Simulation summary

Formula, Space group, System, Method, Result
ordered Sn₀.₁₂₅Si₀.₈₇₅, "Amm2, No. 38", +0.75% axial strain in the [001] direction, HSE06, calculated lowest direct band-gap energy E_dir 0.934 eV
Ag₂LiSbS₄, "I4̄, No. 82", -, DD-r2SCANH, calculated lowest direct band-gap energy E_dir 2.307 eV
MgGa2PbN4, I-42m, -, r2SCAN, calculated lowest direct band-gap energy E_dir 0.882 eV
Sc₂C₃N₆, "C2/m, No. 12", -, B3PW91, calculated lowest direct band-gap energy E_dir 3.667 eV
Zn₂Pb₂SSe₃, "R3m, No. 160", using the Hg₂Zn₂SSe₃ cell parameters, HISS+SOC, calculated lowest direct band-gap energy E_dir 1.182 eV
RbHS, P21/m, on the lattice of CsHS, HSE06, calculated lowest direct band-gap energy E_dir 3.892 eV
SnMgPAs, "I2₁2₁2₁, No. 24", -, HSE06, calculated lowest direct band-gap energy E_dir 1.672 eV
In4GaAs2P3, R3m, -, HSE06, calculated lowest direct band-gap energy E_dir 0.691 eV
double perovskite Ba2ScNbO6, Fm-3m, -, GLLB-SC, calculated lowest direct band-gap energy E_dir 5.300 eV
TiCu₂Ag₂S₄, "I4̄2m, No. 121", -, evGW0@r2SCAN, calculated lowest direct band-gap energy E_dir 2.287 eV
Al₂InScO₆, "P3̄m1, No. 164", -, HISS, calculated lowest direct band-gap energy E_dir 6.092 eV; directionally averaged hole effective mass (harmonic mean) 1.530 m₀
V₂CaO₆, "C2/m, No. 12", -1% axial strain in the [001] direction, LDA, calculated lowest direct band-gap energy E_dir 2.729 eV